Computed values

Mg4ZnHgAs4 in P3m1, 1 + 1 superlattice; HSE06+BSE; median optical transition energy: 2.974 eV
HfGeO4 in I41/a; TASK; median optical transition energy: 11.32 eV
orthorhombic Ag2SiSSe2 in Cmc2_1; r2SCAN meta-GGA; median optical transition energy: 5.172 eV
monoclinic La2Se3 in P2_1/m; DFT (PBEsol); median optical transition energy: 4.479 eV
monoclinic Cu2GeS3 in Cc; DFT (PBEsol); median optical transition energy: 2.390 eV
tetragonal AlAs in P4_2/mnm; DFT-LDA; median optical transition energy: 4.175 eV
monoclinic Ba2CPNBr2 in Cm; DFT (PBEsol); median optical transition energy: 6.409 eV
tetragonal KNaNb2O6 in P4mm, periodic 2/2 multilayer; EV93; median optical transition energy: 5.635 eV
tetragonal HfTiGe2O8 in I-4, periodic 1/1 multilayer; HSE06 hybrid DFT; median optical transition energy: 9.638 eV
PbSeS in P2/m, 1 + 1 superlattice; QSGW; median optical transition energy: 4.546 eV
orthorhombic BaCaMg4Sb4 in Cmmm, periodic 1/1 multilayer; PBE0; median optical transition energy: 4.114 eV
tetragonal LuKF4 in P4/mmm; HSE03; median optical transition energy: 15.41 eV
monoclinic Cd2C3 in C2/m; DFT (PBEsol); median optical transition energy: 3.947 eV
KInO2 in P63/mmc; mBJ; median optical transition energy: 10.85 eV
tetragonal GeS2 in P4_2/nmc; r2SCAN+D3(BJ); median optical transition energy: 6.327 eV
orthorhombic Ag2SiTeSe2 in Cmc2_1; LAK; median optical transition energy: 4.725 eV
rhombohedral BaZnO2 in R-3m; RS-DDH; median optical transition energy: 10.59 eV
monoclinic Al2SeSBrCl in Pm, periodic 1/1 multilayer; HSE06+D3; median optical transition energy: 8.650 eV
tetragonal perovskite KNbO3; r2SCAN+rVV10; median optical transition energy: 6.052 eV
LaYZn2As2O2 in P21/m, 2 + 2 superlattice; HSE06 hybrid DFT; median optical transition energy: 4.896 eV
orthorhombic Cu2GeSSe2 in Cmc2_1; HSEsol; median optical transition energy: 4.073 eV
cubic CeS2 in Fm-3m; HSE06 hybrid DFT; median optical transition energy: 3.708 eV
SbNbO4 in Cmc21; M06; median optical transition energy: 8.289 eV
cubic LaAlO3 in Pm-3m; GW (G0W0@HSE06); median optical transition energy: 11.08 eV